compound & symmetry & system & method & result \\
\hline
BaGe2NbN5 & P63/mmc & no spin & r2SCAN & formation energy per atom -0.57 eV atom⁻¹ \\
Li4C3 & No. 12 & - & r2SCAN & ρ_calc 1.55 g/cm^3; ΔE vs. competing phases -34 meV atom⁻¹; E_coh per atom 4.27 eV atom⁻¹ \\
RuSb & No. 194 & - & r2SCAN+rVV10 & magnetic moment 0.00 Bohr magnetons per atom \\
TiNbMn4Sb2 & No. 123 & - & r2SCAN & modulus of rigidity (G) 36 GPa; modulus of elasticity in tension 91 GPa \\
Tl2Ge2S5(001) slab & No. 15 & - & r2SCAN & specific surface energy 0.13 J/m² \\
RhTiS3 & No. 162 & - & r2SCAN+rVV10 & magnetic moment 0.00 Bohr magnetons per atom \\
Ag2SiO3 & Cmc21 & - & r2SCAN+rVV10 & modulus of rigidity (G) 22 GPa; modulus of elasticity in tension 61 GPa \\
Al2TaO5 & No. 2 & - & r2SCAN & ρ_calc 6.04 g/cm^3; ΔE vs. competing phases 69 meV atom⁻¹; E_coh per atom 6.77 eV atom⁻¹ \\
V11MnGa6N6 & No. 157 & - & r2SCAN & ρ_calc 6.60 g/cm^3; ΔE vs. competing phases 24 meV atom⁻¹; E_coh per atom 5.02 eV atom⁻¹; DOS at E_F 0.49 per eV per atom \\
LiTaNb2N4 & No. 34 & - & r2SCAN & formation energy per atom -1.39 eV atom⁻¹ \\
Sr2YCoO5 & No. 2 & - & r2SCAN+U & calculated band gap 2.35 eV \\
MnSc2HfSe6 & No. 141 & - & r2SCAN+rVV10 & calculated band gap 0.88 eV \\